Calculated properties

* reduced-density amorphous InGaZnO4 (ρ = 5.24 g cm⁻³), O atom (neighbours Ga at 1.82 Å (which has 3 O), Zn at 1.92 Å (4 O), Ga at 1.95 Å (5 O); 2.71 Å from the defect) at interstitial H (charge -1; as H on metal; nearest metals Ga at 1.6 Å, Zn at 1.8 Å, Ga at 3.0 Å, Zn at 3.2 Å and Ga at 3.3 Å): DFT-r2SCAN (remark: such values missed their lab check; a learned potential made the glass; usually not the lowest form at this charge) quadrupole coupling C_Q of ¹⁷O 5.46 MHz, field-gradient asymmetry η 0.54